r2SCAN meta-GGA predicts that TmZnGa (P6₃/mmc, No. 194) has a shear modulus of 65.7 GPa, a Young's modulus of 157 GPa, a Poisson's ratio of 0.19, a calculated density of 8.79 g/cc, a hydrostatic bulk modulus of 82.4 GPa and a Ranganathan–Ostoja-Starzewski anisotropy index of 0.39.